{"formula": "Pd₂AuZn", "sg": "Fm3̄m, No. 225", "case": "(110) surface, 11.0 Å thin film", "xc": "HSE06", "electron work function [eV]": 4.78}
{"formula": "Pb₅S₂SeTe₂", "sg": "Imm2, No. 44", "case": "(010) surface, 9.3 Å thin film", "xc": "mTASK", "EA [eV]": 2.52}
{"formula": "Mo₂AsP", "sg": "P6̄m2, No. 187", "case": "neutral antisite Mo on the As sublattice (Mo_As), 36-atom supercell", "xc": "r²SCAN", "average outward movement of the atoms coordinating the defect site [Å]": 0.078, "largest displacement of a host atom [Å]": 0.251}
{"formula": "In₂GaTe₂Se", "sg": "Imm2, No. 44", "case": "(100) surface, 8.4 Å thin film", "xc": "MS-PBEl", "D(E) averaged from about 0.2 eV below to about 0.2 eV above EF [states/eV per atom]": 0.416}